Simulation summary

When the Sb-C pair ($\mathrm{Sb_{Si}}$–$\mathrm{C_{i}}$) in diamond cubic Si (space group Fd$\bar{3}$m, #227) (charge-state-specific ground-state geometry) is calculated with r²SCAN, the relaxation volume (charge 0) is 18.9 Å³, the slope of the formation energy with tensile biaxial strain in the (001) plane (charge 0, minimum over orientations) is -237 meV/%, the slope of the formation energy with tensile biaxial strain in the (001) plane (charge 0, maximum over orientations) is 40 meV/%, the slope of the formation energy with tensile strain under uniaxial stress along [110] (charge 0, minimum over orientations) is -121 meV/% and the slope of the formation energy with tensile strain under uniaxial stress along [110] (charge 0, maximum over orientations) is 56 meV/%.

We ran PBEsol on S on Au's site in Au (space group Fm-3m) (remark: this method missed its lab check) and found that its relaxation volume is 1.3 Å³, its slope of the formation energy with tensile biaxial strain in the (111) plane is -9 meV/%, its slope of the formation energy with tensile strain under uniaxial stress along [100] (minimum over orientations) is -2 meV/% and its slope of the formation energy with tensile strain under uniaxial stress along [100] (maximum over orientations) is 0 meV/%.

We ran HSE06 on the Ti-Y pair (TiAl–YAl) in 2H-AlN (charge-state-specific ground-state geometry) (remark: not checked against measurements) and found that its relaxation volume (charge 0) is 16.7 Å³, its slope of the formation energy with tensile biaxial strain in the (001) plane (charge 0) is -464 meV/%, its slope of the formation energy with tensile strain under uniaxial stress along [100] (charge 0, minimum over orientations) is -176 meV/% and its slope of the formation energy with tensile strain under uniaxial stress along [100] (charge 0, maximum over orientations) is -159 meV/%.

When Ta on the Ga site (TaGa) in cubic GaAs (charge-state-specific ground-state geometry) is calculated with DD-r2SCAN, the relaxation volume (charge 0) is 8.1 Å³, the slope of the formation energy with tensile biaxial strain in the (001) plane (charge 0) is -43 meV/% and the slope of the formation energy with tensile strain under uniaxial stress along [110] (charge 0) is -21 meV/%.

When the Ge-Si pair (GeY–SiY) in bixbyite Y$_{2}$O$_{3}$ (charge-state-specific ground-state geometry) is calculated with HSE06 (remark: not checked against measurements), the relaxation volume (charge +2, Fermi level at the valence band top) is -22.4 Å³, the relaxation volume (charge +2, Fermi level at the conduction band bottom) is -13.1 Å³, the slope of the formation energy with tensile biaxial strain in the (001) plane (charge +2, Fermi level at the valence band top, minimum over orientations) is 100 meV/%, the slope of the formation energy with tensile biaxial strain in the (001) plane (charge +2, Fermi level at the valence band top, maximum over orientations) is 300 meV/%, the slope of the formation energy with tensile strain under uniaxial stress along [110] (charge +2, Fermi level at the valence band top, minimum over orientations) is -16 meV/% and the slope of the formation energy with tensile strain under uniaxial stress along [110] (charge +2, Fermi level at the valence band top, maximum over orientations) is 137 meV/%.

When an Ar interstitial defect ($\mathrm{Ar_{i}}$) in Mo$_{3}$Si (space group Pm$\bar{3}$n, #223) (most stable position, Ar coordination: 3 Mo + 2 Si) is calculated with r²SCAN (remark: rough, from a coarse k-mesh), the relaxation volume is 23.8 Å³.

When the Be-Be pair (BeAl–BeAl) in cubic AlAs (charge-state-specific ground-state geometry) is calculated with r²SCAN (remark: the pair may not be bound; not checked against measurements), the relaxation volume (charge -2, Fermi level at the valence band top) is -20.3 Å³, the relaxation volume (charge -2, Fermi level at the conduction band bottom) is -14.0 Å³, the slope of the formation energy with tensile biaxial strain in the (001) plane (charge -2, Fermi level at the valence band top) is 101 meV/% and the slope of the formation energy with tensile strain under uniaxial stress along [110] (charge -2, Fermi level at the valence band top) is 50 meV/%.

When Cu on Zn's site next to N on O's site in wurtzite ZnO (space group P63mc) (in its lowest form at each charge) is calculated with DD-r2SCAN (remark: not checked against measurements), the relaxation volume (charge +2, Fermi level at the valence band top) is 16.8 Å³, the relaxation volume (charge +2, Fermi level at the conduction band bottom) is 21.8 Å³, the slope of the formation energy with tensile biaxial strain in the (001) plane (charge +2, Fermi level at the valence band top) is -301 meV/%, the slope of the formation energy with tensile strain under uniaxial stress along [100] (charge +2, Fermi level at the valence band top, minimum over orientations) is -90 meV/% and the slope of the formation energy with tensile strain under uniaxial stress along [100] (charge +2, Fermi level at the valence band top, maximum over orientations) is -67 meV/%.

We ran r²SCAN on the N-Sn pair (NO–SnIn) in bixbyite In$_{2}$O$_{3}$ (space group Ia$\bar{3}$, #206) (charge-state-specific ground-state geometry) (remark: not checked against measurements) and found that its relaxation volume (charge 0) is -0.2 Å³, its slope of the formation energy with tensile biaxial strain in the (001) plane (charge 0, minimum over orientations) is 0 meV/%, its slope of the formation energy with tensile biaxial strain in the (001) plane (charge 0, maximum over orientations) is 3 meV/%, its slope of the formation energy with tensile strain under uniaxial stress along [110] (charge 0, minimum over orientations) is -6 meV/% and its slope of the formation energy with tensile strain under uniaxial stress along [110] (charge 0, maximum over orientations) is 6 meV/%.

When He interstitial migration in TiC (space group Fm$\bar{3}$m, #225) (He on the C site with that atom kicked out in the ground state, at the highest saddle point for 3D diffusion, where He has 2 Ti and 2 C neighbors) is calculated with r²SCAN (remark: rough, from a coarse k-mesh), the relaxation volume is 6.8 Å³.

When the Sr-vacancy pair (SrHf–VO) in monoclinic HfO$_{2}$ (space group P2$_{1}$/c, #14) (charge-state-specific ground-state geometry) is calculated with HSE06 (remark: not checked against measurements), the relaxation volume (charge 0) is 8.5 Å³, the slope of the formation energy with tensile biaxial strain in the (001) plane (charge 0) is -161 meV/% and the slope of the formation energy with tensile strain under uniaxial stress along [100] (charge 0) is -42 meV/%.

We ran r²SCAN on the C-La pair (CAl–LaAl) in sapphire (Al$_{2}$O$_{3}$) (charge-state-specific ground-state geometry) (remark: not checked against measurements) and found that its relaxation volume (charge 0) is 20.1 Å³.

We ran HSE06 on Al on Si's site next to N on O's site in Si2N2O (space group Cmc21) (in its lowest form at each charge) (remark: the pair may not be bound; not checked against measurements) and found that its relaxation volume (charge -1, Fermi level at the valence band top) is 11.0 Å³ and its relaxation volume (charge -1, Fermi level at the conduction band bottom) is 1.8 Å³.

We ran RPBE on the Sn-vacancy pair (SnTa–VTa) in θ-TaN (space group P$\bar{6}$m2, #187) (at the global minimum of its migration energy profile) (remark: a rival form or path lies close; not checked against measurements) and found that its relaxation volume is 2.4 Å³.

When the Ga-H pair ($\mathrm{Ga_{Si}}$–$\mathrm{H_{i}}$) in α-quartz SiO$_{2}$ (space group P3$_{2}$21, #154) (charge-state-specific ground-state geometry) is calculated with DD-r2SCAN (remark: not checked against measurements), the relaxation volume (charge 0) is 11.1 Å³, the slope of the formation energy with tensile biaxial strain in the (001) plane (charge 0) is -56 meV/%, the slope of the formation energy with tensile strain under uniaxial stress along [100] (charge 0, minimum over orientations) is -44 meV/% and the slope of the formation energy with tensile strain under uniaxial stress along [100] (charge 0, maximum over orientations) is -1 meV/%.

We ran HSE06 on vanadium on the B site in zinc-blende BAs (charge-state-specific ground-state geometry) (remark: not checked against measurements) and found that its relaxation volume (charge 0) is 17.9 Å³, its slope of the formation energy with tensile biaxial strain in the (001) plane (charge 0) is -248 meV/% and its slope of the formation energy with tensile strain under uniaxial stress along [110] (charge 0) is -122 meV/%.